Li2CN2 (space group I4/mmm), +1.5% biaxial strain in the (001) plane / DFT-r2SCAN / CBM effective mass 0.75 mₑ
3C-SiC (space group F-43m), +2% biaxial strain in the (110) plane / DFT (LDA) / CBM effective mass 0.30 mₑ [experiment: unstrained SiC (zincblende, F-43m): electron mass = 0.31 m_e]
w-boron nitride / GFN1-xTB (tight binding) (remark: doubtful) / CBM effective mass 1.34 mₑ
zincblende boron monoarsenide, +2% biaxial strain parallel to (001) / DFT-PBE / CBM effective mass 0.31 mₑ